Q: What does r2SCAN give for Zr$_2$Ti$_2$Ge$_3$ (No. 12)?
A: The density is 5.777 g/cm³, the mean distance to the nearest neighbour is 2.568 Å, the lattice constant a is 12.13 Å, the lattice constant b is 3.838 Å, the lattice constant c is 6.244 Å and the β of the conventional cell is 101.2 °.

Task: estimate the PET-OMat-S (machine-learned potential) result for Si5Ge4Sn (Imm2).
Answer: elastic Debye temperature 394.6 K